First-principles data

transition-state theory on rev-vdW-DF2//r²SCAN+rVV10 gives tricarbonyl(trimethylenemethane)ruthenium adsorbed on a full inhibitor layer of pivalic acid (bound by tBuCOOH + OH* → C5H9O2* + H2O; 2.8 per nm²) on amorphous SiO2 surface bearing 4.1 OH groups per nm² (cell footprint 1.45 nm²) (remark: not checked against measurements; one patch of a glass that a learned potential made; the slab has a lower form; with estimated vibrations) a 150 °C rate constant for desorption as the intact molecule, as log10(k/s⁻¹) of 12.3.